{"formula": "hexagonal MoTe2(0001) with a tetragonal YSi2(103) overlayer", "xc": "r2SCAN+rVV10", "remark": "this method failed a lab check: work of separation", "ideal work of separation [J/m^2]": 0.400}
{"formula": "ZnO(11−20)–Pt(111) interface", "xc": "r2SCAN+rVV10", "metal–substrate distance [angstrom]": 2.04}
{"formula": "Pm-3m TiRu(100) on R3c Ag3AsS3(11-20)", "xc": "r2SCAN+rVV10", "remark": "this method failed a lab check: work of separation", "ideal work of separation [J/m^2]": 3.14}
{"formula": "hexagonal Ta5N6(10-10) with a cubic YMg(100) overlayer", "xc": "r2SCAN+rVV10", "ideal work of separation [J/m^2]": 4.82, "minimum interfacial distance [angstrom]": 2.39, "ΔΦ (YMg relative to Ta5N6) [eV]": -0.979}